Computed values

- 15R-ZnS (R3m), (11-20) surface, 5.7 Å film: PBE+D3 ionization potential 6.0 eV; vs measured: ZnS (phase not stated): ionisation energy = 7.5 eV
- Li2TaNbO6 (R3), Ti substituting for Nb, 1 in 4: DFT (PBEsol) cell parameter a 5.129 Å, unit-cell parameter c 13.77 Å, average distance from the impurity site to the 6 nearest atoms 1.970 Å, volume change per atom -0.489 %